[HSE06 on r2SCAN geometries] low-density amorphous structure of InGaZnO₄ at 5.24 grams per cubic centimetre, interstitial H (charge 0; as H on metal; nearest metals Zn at 1.8 Å, In at 2.7 Å, In at 3.0 Å, Zn at 3.4 Å and Zn at 3.5 Å) (remark: not checked against measurements; a learned potential made the glass; this form is never the stable one in HSE06): In, Ga and H hyperfine-induced ESR width (SD of the full spectrum about its centre) = 22.2 mT, rms width of the whole ESR spectrum from In, Ga and H hyperfine coupling with the dominant nucleus omitted = 8.5 mT, spin-density participation ratio normalised to a cell of about 170 atoms = 0.024
[r2SCAN+rVV10] a single Rh adatom on α-cristobalite SiO2(101) with 4.9 single silanols per nm², unreacted with the surface (remark: this method missed its lab check; may include a change of the surface itself): atomic binding energy to the surface, referenced to the atom in vacuum (positive if bound) = 1.27 eV